DFT results

| Formula | Symmetry | Case | Theory | Remark | Height of the crossing point above the initial-state minimum in the configuration coordinate diagram, electron capture at q = 0 [eV] |
|---|---|---|---|---|---|
| wurtzite ZnO | P63mc | Ag on Zn's site, net spin 1 μB at charge 0 and 0 μB at charge -1 | DFT (r2SCAN) | such barriers missed their lab check, and real ones can be far lower | 0.01 |